Calculations on Cs3Ga2F9 [P63/mmc] with r²SCAN yield an α<sub>e</sub> of 5.04, a polaronic binding energy of a conduction electron of 155 meV, a polaron-renormalized electron effective mass of 2.1 m0 and a mean longitudinal optical phonon energy of 29 meV.
Calculations on NiInF<sub>6</sub> [P-1, No. 2] (for T = 300 K) with r²SCAN+U yield a κ<sub>lat</sub> (a axis) of 4.5 W/(m·K), a κ<sub>L</sub> along b of 4.9 W/(m·K) and a κ<sub>lat</sub> (c axis) of 5.6 W/(m·K).
Calculations on ZnHfN<sub>2</sub> [P3m1, No. 156] with HSE06 yield an electronic contribution to the dielectric constant of 6.82, an optical refractive index of 2.61, a Δn of 0.233, a sub-bandgap reflectance of 0.199 and an optical polarizability of 7.59 Å³ per formula unit.
Calculations on holes in BiP3O9 [P21/c] with HSE06 with spin–orbit coupling yield a Seebeck coefficient at 900 K and a carrier concentration of 1e+18 cm⁻³ of 710 μV K⁻¹, a Seebeck coefficient at 900 K and a carrier concentration of 1e+19 cm⁻³ of 512 μV K⁻¹, a Seebeck coefficient at 900 K and a carrier concentration of 1e+20 cm⁻³ of 314 μV K⁻¹ and a Seebeck coefficient at 900 K and a carrier concentration of 1e+21 cm⁻³ of 124 μV K⁻¹.
Calculations on MnP-type CoP with r²SCAN yield a dω/dP of the highest-frequency phonon of 2.8 cm-1/GPa, a mode Grüneisen parameter γ of the highest optical phonon of 1.26, a min. Grüneisen γ (modes ≥ 50 cm-1) of 1.1 and a bulk modulus (K) of 199 GPa.
With HSE06 with spin–orbit coupling, we obtain for electrons in Pb<sub>3</sub>SnTe<sub>4</sub> [Pm-3m, No. 221] a Seebeck coefficient at 600 K and a carrier concentration of 1e+18 cm⁻³ of -40 μV K⁻¹, a Seebeck coefficient at 600 K and a carrier concentration of 1e+19 cm⁻³ of -80 μV K⁻¹ and a Seebeck coefficient at 600 K and a carrier concentration of 1e+20 cm⁻³ of -89 μV K⁻¹.
Calculations on AgSc<sub>5</sub>S<sub>8</sub> [F-43m, No. 216] (for T = 600 K) with r²SCAN yield a wavenumber below which modes carry 50% of the heat in a polycrystal with 100 nm grains of 48 cm^-1 and a wavenumber below which modes carry 90% of the heat in a polycrystal with 100 nm grains of 181 cm^-1.
With r²SCAN, we obtain for GaTi4N3 [P63/mmc] a ħω_p of 1.7 eV, an rms electron speed at E<sub>F</sub> of 0.29 ×10⁶ m/s, a logarithmic average phonon frequency ω<sub>log</sub> of 34 meV, a coupling-weighted RMS phonon energy of 42 meV, a product λ⟨ω²⟩ of electron-phonon coupling strength and mean-square phonon energy of 230 meV² and a λ-weighted median phonon energy of 32 meV.
Calculations on holes in MoN2 [P63/mmc] with HSE06 with spin–orbit coupling yield a Seebeck coefficient at 600 K and a carrier concentration of 1e+18 cm⁻³ of 559 μV K⁻¹, a Seebeck coefficient at 600 K and a carrier concentration of 1e+19 cm⁻³ of 363 μV K⁻¹, a Seebeck coefficient at 600 K and a carrier concentration of 1e+20 cm⁻³ of 188 μV K⁻¹ and a Seebeck coefficient at 600 K and a carrier concentration of 1e+21 cm⁻³ of 71 μV K⁻¹.
With r²SCAN, we obtain for Mg<sub>14</sub>CdZnO<sub>16</sub> [Pmmm, No. 47] (for T = 600 K) a wavenumber below which modes carry 50% of the heat in a polycrystal with 100 nm grains of 118 cm^-1 and a wavenumber below which modes carry 90% of the heat in a polycrystal with 100 nm grains of 361 cm^-1.
Calculations on electrons in NbO<sub>2</sub> [I4<sub>1</sub>/a, No. 88] with HSE06 with spin–orbit coupling yield a Seebeck coefficient at 900 K and a carrier concentration of 1e+18 cm⁻³ of -705 μV K⁻¹, a Seebeck coefficient at 900 K and a carrier concentration of 1e+19 cm⁻³ of -526 μV K⁻¹, a Seebeck coefficient at 900 K and a carrier concentration of 1e+20 cm⁻³ of -330 μV K⁻¹ and a Seebeck coefficient at 900 K and a carrier concentration of 1e+21 cm⁻³ of -155 μV K⁻¹.
With r²SCAN with spin–orbit coupling, we obtain for Rb<sub>2</sub>Au<sub>3</sub>Tl [Pmma, No. 51] (remark: The undoped crystal's own electrons and holes change the coefficient by 10 μV/K or more up to 10²⁰ per cm³ at 300 K, up to 10²⁰ at 600 K and up to 10²¹ at 900 K, and the second set's often at heavier doping and lower temperature too. Those values, of which some even have their sign reversed, hang on the overlap, and on giving electrons and holes the same relaxation time. r2SCAN can close a real gap. HSE06 gives these bands no gap) a σ<sub>aa</sub>/τ at zero doping and T = 300 K of 58 ×10¹⁸ per Ω m s, a σ<sub>aa</sub>/τ at zero doping and T = 600 K of 58 ×10¹⁸ per Ω m s, a σ<sub>aa</sub>/τ at zero doping and T = 900 K of 61 ×10¹⁸ per Ω m s, a conductivity-to-relaxation-time ratio (undoped, b direction, 300 K) of 39 ×10¹⁸ per Ω m s, a conductivity-to-relaxation-time ratio (undoped, b direction, 600 K) of 42 ×10¹⁸ per Ω m s and a conductivity-to-relaxation-time ratio (undoped, b direction, 900 K) of 46 ×10¹⁸ per Ω m s.
Calculations on ZrPtAl [P-62m, No. 189] with r²SCAN yield a phonon cutoff frequency of 344 cm^-1, an average phonon frequency of 177 cm^-1, a Θ<sub>D</sub> from the first moment of the phonon DOS of 340 K, a widest gap in the phonon density of states of 72 cm^-1, a zero-point energy of 33.0 meV atom⁻¹ and a specific heat c<sub>v</sub> at 298 K of 0.222 J g⁻¹ K⁻¹.
With r²SCAN+U, we obtain for ZnMn(CO<sub>3</sub>)<sub>2</sub> [R-3, No. 148] (for T = 600 K) a lattice contribution to the thermal conductivity of 2.9 W/(m·K), a k<sub>L</sub> (no isotope scattering) of 2.9 W/(m·K), a lattice thermal conductivity at a crystallite size of 100 nm of 2.6 W/(m·K), a lattice component of thermal diffusivity of 0.83 mm²/s, an isochoric volumetric heat capacity of 3.49 MJ/(m³ K) and an anharmonic phonon linewidth as a percentage of phonon frequency (weighted by heat capacity) of 4.3.
With r²SCAN, we obtain for ErNiSi3 [Cmmm] a square root of the a-axis mean-square displacement of Er at 298 K of 0.064 Å, an rms vibrational amplitude of Er in the b direction at 298 K of 0.066 Å, an rms vibrational amplitude of erbium in the c direction at 298 K of 0.063 Å, a square root of the a-axis mean-square displacement of Ni at 298 K of 0.068 Å, an rms vibrational amplitude of Ni in the b direction at 298 K of 0.059 Å and an rms vibrational amplitude of nickel in the c direction at 298 K of 0.069 Å.
With r²SCAN, we obtain for Ba<sub>2</sub>ZrNbO<sub>6</sub> [Fm-3m, No. 225] a superconducting Tc (mu* = 0.10) of 0.00 K and a superconducting Tc (mu* = 0.16) of 0.00 K.